RPBE//rev-vdW-DF2 gives the reaction 15/4 Mo3Si(s) + Si3H8(g) → 9/4 Mo5Si3(s) + 4 H2(g) (remark: not checked against measurements) an electronic energy of reaction of -2.47 eV, a Δ_rG at 200 °C, p_i = 1 bar for every gas of -3.95 eV, a Δ_rG at 300 °C, p_i = 1 bar for every gas of -4.23 eV and a Δ_rG at 400 °C, p_i = 1 bar for every gas of -4.51 eV. r²SCAN+rVV10 gives CO on Si(100)(2×1) with a single NH2 and a single H on each dimer, the NH2 groups aligned on one side of the row (coverage 0.85 per nm², reacted: CH2NO (with NH2 from the surface, on Si)) (remark: not checked against measurements; other products may be lower) an E_ads for reactive adsorption from the gas phase (negative if exothermic) of -0.85 eV.